Simulation summary

- AuIn₂Sn₂Sb(101̄0) slab (R3̄m, #166), thickness t = 9.2 Å: HSE density of states within about 0.2 eV of the Fermi level 0.330 states/eV per atom
- SrPdSb, (11-20) film, about 9 Å thick (on the ordered crystal's own axes), with Bi for the outermost Sb: BLYP (remark: doubtful) density of states within about 0.2 eV of the Fermi level 0.677 states/eV per atom
- WRh2Co, (100) film, about 8 Å thick ({0001} on the underlying hexagonal axes), with Mo for the outermost Co: HISS density of states within about 0.2 eV of the Fermi level 0.492 states/eV per atom, spin polarisation near the Fermi level 3.77 %, largest spin moment on one atom 1.959 μB
- Au₄Ag (C2/m, #12): HSE density of states within about 0.2 eV of the Fermi level 0.229 states/eV per atom
- Y4Ag3Zn (P4/mmm), (110) surface, 5.0 Å film: HISS (remark: doubtful) density of states within about 0.2 eV of the Fermi level 0.827 states/eV per atom
- V₄Rh₄Co (I4/mmm, #139): optB88-vdW density of states within about 0.2 eV of the Fermi level 1.048 states/eV per atom
- SrPtGe(001) slab (P2₁3, #198), thickness t = 6.6 Å: r2SCAN+D3(BJ)+SOC density of states within about 0.2 eV of the Fermi level 0.456 states/eV per atom
- ε-Cu3Sn (Pmmn): vdW-DF2 density of states within about 0.2 eV of the Fermi level 0.258 states/eV per atom
- SrIr₂In₂(100) slab (I4/mmm, #139), thickness t = 4.5 Å: GGA-PBEsol (remark: doubtful) density of states within about 0.2 eV of the Fermi level 0.636 states/eV per atom
- CaPdAgSi₂ (I4̄m2, #119): DFT-LDA density of states within about 0.2 eV of the Fermi level 0.449 states/eV per atom
- Ag₂H₂F₅(010) slab (Immm, #71), thickness t = 4.8 Å: HSE03 density of states within about 0.2 eV of the Fermi level 0.435 states/eV per atom
- BaPt₂Al₂(100) slab (P4/nmm, #129), thickness t = 6.6 Å: r²SCAN (remark: doubtful) density of states within about 0.2 eV of the Fermi level 0.351 states/eV per atom
- NbZnGa (P4/nmm, #129): GGA-PBEsol density of states within about 0.2 eV of the Fermi level 0.230 states/eV per atom, shear modulus (Hill average) 75.55 GPa, Young's modulus (Hill average) 194.1 GPa, elastic constant C11 228.3 GPa, elastic constant C12 147.1 GPa, elastic constant C13 79.93 GPa
- HfCrSi(010) slab (Pnma, #62), thickness t = 5.1 Å: r2SCAN+rVV10 (remark: doubtful: the run may have ended in a false, metastable or unconverged electronic or spin state) density of states within about 0.2 eV of the Fermi level 0.775 states/eV per atom, spin polarisation near the Fermi level 27.18 %, largest spin moment on one atom 3.275 μB
- MoNiB₂(110) slab (P2₁/m, #11), thickness t = 11.6 Å: HSE density of states within about 0.2 eV of the Fermi level 0.272 states/eV per atom
- In₈Al(100) slab (I4/mmm, #139), thickness t = 15.2 Å: HISS (remark: doubtful) density of states within about 0.2 eV of the Fermi level 0.404 states/eV per atom
- RuB (Immm), (100) surface, 4.3 Å film: GGA-PBEsol density of states within about 0.2 eV of the Fermi level 0.691 states/eV per atom
- WV₂IrO₈(100) slab (Imm2, #44), thickness t = 9.8 Å: HSE density of states within about 0.2 eV of the Fermi level 0.053 states/eV per atom, spin polarisation near the Fermi level -61.95 %, largest spin moment on one atom 1.592 μB
- HfPd₂In, thin (110)-oriented layer, roughly 10 Å in thickness, outermost In sites occupied by Mg: mTASK density of states within about 0.2 eV of the Fermi level 0.478 states/eV per atom
- Ti₂Ru₃Ga (P4/mmm, #123): r²SCAN density of states within about 0.2 eV of the Fermi level 0.380 states/eV per atom
- Sn₂HgBi₂(100) slab (P1̄, #2), thickness t = 4.4 Å: r²SCAN (remark: doubtful) density of states within about 0.2 eV of the Fermi level 0.574 states/eV per atom
- Hg2CuTi-type Mn₂CoGe: GGA-PBEsol (remark: doubtful) density of states within about 0.2 eV of the Fermi level 0.837 states/eV per atom, mean Fermi velocity 1.237 10⁵ m/s, spin polarisation near the Fermi level 97.01 %, largest spin moment on one atom 2.651 μB
- In₃Te₂(112̄0) slab (R3̄m, #166), thickness t = 6.5 Å: vdW-DF3-opt1 density of states within about 0.2 eV of the Fermi level 0.326 states/eV per atom
- Zr₃ZnO(110) slab (Cmcm, #63), thickness t = 9.7 Å: DFT-LDA density of states within about 0.2 eV of the Fermi level 0.991 states/eV per atom
- BaLaSi₂(100) slab (Cmcm, #63), thickness t = 11.4 Å: GGA-PBEsol density of states within about 0.2 eV of the Fermi level 0.745 states/eV per atom
- MgYAuAg (F4̄3m, #216): HSE12+SOC density of states within about 0.2 eV of the Fermi level 0.461 states/eV per atom, mean Fermi velocity 6.586 10⁵ m/s
- TiAlN2 (R-3m), (11-20) surface, 8.7 Å film: DFT-LDA density of states within about 0.2 eV of the Fermi level 0.465 states/eV per atom
- V6Au, (10-10) film, about 10 Å thick ({541} on the underlying cubic axes), with Nb for the outermost V: r²SCAN density of states within about 0.2 eV of the Fermi level 1.025 states/eV per atom
- MgYNiCu (F-43m), (110) surface, 4.6 Å film: DFT-LDA (remark: doubtful: the k-mesh, or the interpolation on it, may be too coarse) density of states within about 0.2 eV of the Fermi level 0.558 states/eV per atom
- NiTe (R3m, #160): HSE12s+SOC density of states within about 0.2 eV of the Fermi level 0.492 states/eV per atom, mean Fermi velocity 6.535 10⁵ m/s
- ScPo(112̄0) slab (P6₃/mmc, #194), thickness t = 6.0 Å: r2SCAN+D3(BJ) density of states within about 0.2 eV of the Fermi level 0.799 states/eV per atom
- NiCuAl₂(110) slab (P4/mmm, #123), thickness t = 8.2 Å: SCAN+rVV10 density of states within about 0.2 eV of the Fermi level 0.357 states/eV per atom